DFT results

Crystal; Space group; Method; Remark; Lowest optical phonon at the zone centre (negative if imaginary) [cm⁻¹]
BaSr3Zn2; P4mm; PET-OMat-S (machine-learned potential); -; 29.68
AgPdSr2; P2_1/m; DFT-PBEsol; -; 53.43
Cu3PtCo3; R3m; DFT-PBEsol; -; 48.73
Ca2Sr5; C2/c; PET-OMAD-S (machine-learned potential); -; 41.97
NiSc5Mg4; P4/mmm; SevenNet-0 (machine-learned potential); doubtful: it relaxed to a cell whose proportions differ from the given one's by over 8%; 45.92
Pd3As2; Ibam; PET-MAD-S 1.6 (machine-learned potential); -; 36.16
Ca2N2S; C2/c; PET-MAD-S 1.6 (machine-learned potential); -; 108.3
KN3 (potassium azide); R-3m; optB88-vdW; -; 131.7
NiNbZrP; P2_1/m; PET-OMat-S (machine-learned potential); -; 115.0
CdMgSSe; P4/mmm; PET-OMAD-S (machine-learned potential); -; 62.03
InAuTe2; Pccm; rVV10; -; 22.49
Cu5Ag4; P-1; DFT-PBEsol; -; 84.36
Ga3ZnLa; P2_1/m; DFT-r2SCAN; -; 50.97
LaLuO2; R-3m; SevenNet-l3i5 (machine-learned potential); -; 54.69
Al2Pt4YMg; R-3m; PET-OMat-S (machine-learned potential); -; 63.24
NbLa2LiO6; P2_1/c; SevenNet-l3i5+D3(BJ) (machine-learned potential); -; 65.32